Simulation summary

Within PBE+U, thortveitite-type cadmium pyroarsenate is found to have a calculated minimum direct band gap of 1.872 eV. Within MACE-MPA-0 (machine-learned potential), molybdenum mononitride [P6_3/mmc, #194] ((0001)-plane biaxial strain: -1%) is found to have an elastic strain energy of 5.203 meV atom⁻¹ and an average in-plane stress (tensile positive) of -8.630 GPa.